DFT results

With HSE06, we obtain for Na2TiTeO6 (space group R3, no. 146) (-0.8% biaxial strain in the (0001) plane) a calculated E_gap of 4.60 eV.

Calculations on YCu3Si2 (space group Cmmm, no. 65) with HSE06 yield a calculated E_gap of 0.00 eV.